Crystal; Symmetry; System; Method; Remark; Result
Al3InP2Sb2; No. 35; -; SG4; without LO-TO splitting; maximum zone-center phonon frequency (no LO-TO splitting) 382 cm^-1
HgLiRbKF6; No. 131; -; SevenNet-0 (machine-learned potential); -; E_form -2.2 eV/atom
BiHfSc; No. 129; -; WC; -; V/N 24 Å³ per atom
Ni2ZrSb; No. 194; -; r2SCAN+rVV10; -; density of states within about 0.2 eV of the Fermi energy 0.709 states/eV per atom
Cd5S3Se2; No. 8; -; SevenNet-0 (machine-learned potential); -; E_form -0.6 eV/atom
Na2WBr6; Fm-3m; -; LDA; -; V/N 27 Å³ per atom
GeSb2S4; I-4m2; -; vdW-DF3-opt1; -; V/N 23 Å³ per atom
Ga3ZnTi2; No. 65; -1.5% [100] uniaxial strain; r2SCAN; -; "density of states within about 0.2 eV of the Fermi energy 0.401 states/eV per atom; elastic strain energy 1.946 meV per atom; uniaxial stress (tension positive) -2.695 GPa"
InNa5F8; No. 82; -; WC; -; calculated energy gap 4.5 eV
MoZrTi2O8; P422; at 4.5 GPa; HSE06; -; calculated energy gap 1.8 eV
VHf2Si2; No. 127; -; SCAN+rVV10; doubtful: it includes the strain energy of another functional's geometry; E_form -0.7 eV/atom
Ag3Co4Ru; No. 47; at the lattice parameters of RuCo4Ni3; r2SCAN; -; calculated energy gap 0.0 eV
XeC2O4F2; No. 12; -; HSE12; -; calculated energy gap 5.4 eV
Mg2Ge2As3P; No. 5; -; MACE-MPA-0 (machine-learned potential); -; V/N 25 Å³ per atom
GeV2C2Sn; No. 119; -; PBEsol; -; V/N 16 Å³ per atom
VHfSe4; No. 11; ↑↓↑↓ spin stacking of (010) planes; rev-vdW-DF2; -; "calculated density 6.807 g/cm³; average nearest-neighbor distance 2.546 Å"
Hf4Ru3Co; Pmmm; -; LDA; doubtful; V/N 16 Å³ per atom
Al3Pu; No. 221; +3% isotropic strain within the (001) plane; MACE-MPA-0 (machine-learned potential); -; V/N 20 Å³ per atom
Al4GaInAs4P2; No. 8; -; B3PW91; -; "strong-absorption edge at α = 10 × 10⁴ cm⁻¹ 3.631 eV; optical reflectivity at a wavelength of 589 nm 25.04 %; n(589 nm) 3.003; 589 nm extinction coefficient 0.000; n(193 nm) 2.109; 193 nm extinction coefficient 2.881"
C4H6Se2; P21/c; -; HSE06+D3; -; average Se-site bond length (first coordination sphere) 1.632 Å
InNd2NO3; No. 107; -; PBEsol+SOC; -; total magnetic moment per atom 0.8 μB/atom
SnPb2SiP4; No. 82; -; HSE06; -; calculated energy gap 0.4 eV
IrNiCu2; C2/m; +1% biaxial strain in the (100) plane; r2SCAN; -; calculated energy gap 0.0 eV
Pd4CoFe3; No. 123; -; SevenNet-l3i5 (machine-learned potential); -; E_form -0.1 eV/atom